[optB88-vdW] ordered In1.5Al0.5NAs (#8) (remark: doubtful: it includes the strain energy of another functional's geometry): formation energy = -0.17 eV per atom
[r2SCAN+rVV10] H2Ca2O3 (#164): formation energy = -2.39 eV per atom
[PBEsol] monoclinic Nb6C5: formation energy = -0.70 eV per atom
[PBEsol] ordered Mg0.5Zn0.5Al2Se4 (#160): formation energy = -0.82 eV per atom
[PET-OMAD-S (machine-learned potential)] InTe2 (#12): formation energy = -0.18 eV per atom
[PET-OMat-S (machine-learned potential)] Cu3Ag (Pmmn): formation energy = 0.08 eV per atom
[PBEsol] NbFe2Co8 (#12): formation energy = -0.01 eV per atom
[PBEsol] ordered Hf0.5Ti0.5GeO4 (#12): formation energy = -2.55 eV per atom
[rVV10] C4H4Br2 (#2): formation energy = -0.05 eV per atom
[HSE06] Zn2InSn2 (#139): formation energy = 0.13 eV per atom
[r2SCAN+D4] LiGaSe2 (P-4m2): formation energy = -1.03 eV per atom
[PET-MAD-S 1.6 (machine-learned potential)] TaHfW4 (#12): formation energy = -0.05 eV per atom
[vdW-DF3-opt1] NbAlF3 (Pm-3m): formation energy = -1.61 eV per atom
[MACE-MPA-0 (machine-learned potential)] CrAu4 (#87): formation energy = 0.03 eV per atom
[PBEsol] NbZr2TiN2 (#38): formation energy = -1.32 eV per atom
[SevenNet-l3i5 (machine-learned potential)] Ti8SiC3 (#166): formation energy = -0.52 eV per atom
[MACE-MPA-0 (machine-learned potential)] Ni3AuSn2 (#156): formation energy = -0.13 eV per atom
[LDA] CrFe5Al2 (I4/mmm): formation energy = -0.25 eV per atom
[PET-OMat-S (machine-learned potential)] TaAl8 (#139): formation energy = -0.05 eV per atom
[LDA] PdSi2 (#225) (remark: doubtful: it includes the strain energy of another functional's geometry): formation energy = -0.28 eV per atom
[HSE06] HfPtNi2Al4 (#160): formation energy = -0.69 eV per atom
[WC] CsRbNiCl5 (Imm2) (remark: doubtful: it includes the strain energy of another functional's geometry): formation energy = -1.44 eV per atom
[LDA] YAgSi (#194): formation energy = -0.63 eV per atom
[SevenNet-0 (machine-learned potential)] KCNTe (Pbcm): formation energy = -0.23 eV per atom
[LAK] IrCuAl6 (#187) (remark: doubtful: it includes the strain energy of another functional's geometry): formation energy = -0.32 eV per atom
[r²SCAN] GaTaO4 (Cmmm): formation energy = -2.66 eV per atom
[r2SCAN+rVV10+SOC] NbSn2S3Te2Se (#8) (remark: doubtful: it includes the strain energy of another functional's geometry): formation energy = -0.39 eV per atom
[MACE-MPA-0 (machine-learned potential)] CaAu2SiSe4 (#23): formation energy = -0.67 eV per atom
[PBEsol] monoclinic NaHO (#11): formation energy = -1.35 eV per atom; vs expt.: NaHO (Cmcm): formation enthalpy -425.61 kJ/mol (298.15 K)
[LDA] La5Ag2Sn (#140) (remark: doubtful: it includes the strain energy of another functional's geometry): formation energy = -0.33 eV per atom
[PBEsol] V2FePt9 (#123): formation energy = -0.37 eV per atom
[MACE-MPA-0 (machine-learned potential)] NaAgRuCl6 (P312): formation energy = -0.89 eV per atom